DFT results

InGa2BP4 in #1 / DFT-PBEsol / relative energy vs. Amm2 ordering -11.28 meV/atom
WMo2CrC4 in Imm2, Imm2 order with 67% unlike pairs / SCAN+rVV10 (remark: doubtful: it includes the strain energy of another functional's geometry) / relative energy vs. Amm2 ordering -0.283 meV/atom
Pt3ZnPbSb in #11 / SevenNet-l3i5 (machine-learned potential) (remark: doubtful: it relaxed to a cell whose proportions differ from the given one's by over 8%) / relative energy vs. Amm2 ordering -21.07 meV/atom
In3GaP2As2 in #5 / DFT-r2SCAN / relative energy vs. Amm2 ordering -0.724 meV/atom
Cd2HgZnSe4 in Pm / DFT-r2SCAN / relative energy vs. Amm2 ordering -1.815 meV/atom
Rb2K2Zn2SiGe in Cm, Cm order with 50% unlike pairs / DFT-PBEsol / relative energy vs. Amm2 ordering 0.075 meV/atom
GeSn3TeSe3 in #74, Imma order with 50% unlike pairs / DFT-HSE06 (remark: doubtful: it includes the strain energy of another functional's geometry) / relative energy vs. Amm2 ordering 30.71 meV/atom
Ti3TaNb2GeSi2 in #44 / DFT-HSE06 (remark: doubtful: it includes the strain energy of another functional's geometry) / relative energy vs. Amm2 ordering -0.036 meV/atom
BaSrZr2O6 in #225 / revTPSS (remark: doubtful: it includes the strain energy of another functional's geometry) / relative energy vs. Amm2 ordering 2.582 meV/atom
NaLi2Ba3SbBi2 in #46 / DFT-HSE06 (remark: doubtful: it includes the strain energy of another functional's geometry) / relative energy vs. Amm2 ordering 3.390 meV/atom
TaV3Ir2Co4 in #31 / DFT-PBEsol (remark: doubtful: the cells may differ in a second way, such as a distortion that only some of them made, so their differences needn't come from the stated change) / relative energy vs. Amm2 ordering -23.21 meV/atom
GaSc2N3 in #63, Cmcm order with 67% unlike pairs / DFT-r2SCAN / relative energy vs. Amm2 ordering -1.145 meV/atom
HfZr3Mo2Si4 in #74 / DFT-HSE06 (remark: doubtful: it includes the strain energy of another functional's geometry) / relative energy vs. Amm2 ordering 0.145 meV/atom
CdPb3SSe3 in Immm, Imm2 order with 42% unlike pairs / DFT-PBEsol / relative energy vs. Amm2 ordering -0.003 meV/atom
PbSnTe2 in #1 / rev-vdW-DF2 / relative energy vs. Amm2 ordering 0.050 meV/atom
Ru4PtNi in #6, Pm order / MACE-MPA-0 (machine-learned potential) / relative energy vs. Amm2 ordering -17.78 meV/atom
ordered Ta1.5Nb0.5Ru in #12 / OFR2 (remark: doubtful: it includes the strain energy of another functional's geometry) / relative energy vs. Amm2 ordering -0.113 meV/atom
YSc3Sb3Te in #71, Immm order with 42% unlike pairs / PET-OMat-S (machine-learned potential) / relative energy vs. Amm2 ordering 0.011 meV/atom
Sc2ZrNiCu2Ga3 in Cm / DFT-HSE06 (remark: doubtful: it includes the strain energy of another functional's geometry) / relative energy vs. Amm2 ordering -1.638 meV/atom
Y2FeCoGe4 in #1 / SevenNet-0 (machine-learned potential) (remark: doubtful: the cells may differ in a second way, such as a distortion that only some of them made, so their differences needn't come from the stated change) / relative energy vs. Amm2 ordering 1.729 meV/atom
PbHg3Te4 in Pm / PET-MAD-S 1.6 (machine-learned potential) (remark: doubtful: a label or description may not fit the structure that was computed) / relative energy vs. Amm2 ordering -0.023 meV/atom
SrCaPtCuAl4 in P1 / r²SCAN+SOC (remark: doubtful: it includes the strain energy of another functional's geometry) / relative energy vs. Amm2 ordering 3.044 meV/atom
TaWRh4Ni2 in #1 / DFT-HSE06 (remark: doubtful: it includes the strain energy of another functional's geometry) / relative energy vs. Amm2 ordering 5.253 meV/atom
B2PN in #6 / PET-OMAD-S (machine-learned potential) (remark: doubtful: it includes the strain energy of another functional's geometry) / relative energy vs. Amm2 ordering 7.333 meV/atom